compound; space group; system; functional; remark; result
Au4InSb3; Cmmm; biaxial ε_∥ = +1.5%, (010) plane; r2SCAN meta-GGA; -; "longest Au bond length in the first coordination shell 2.908 angstrom; strain component in the direction normal to (010) -0.757 %"
CH8N4O4Te; P-1; biaxial ε_∥ = +1%, (100) plane; rVV10; -; effective mass of electrons 1.04 mₑ
MgPt2Sc3; P4/mmm; -; HSE06 hybrid DFT; doubtful: it includes the strain energy of another functional's geometry; ΔE_f -1.0 eV atom⁻¹
BaC2CoO6; R-3m; spin-unpolarized; AM05; -; N(E) within ~0.4 eV of E_F 0.617 states/eV per atom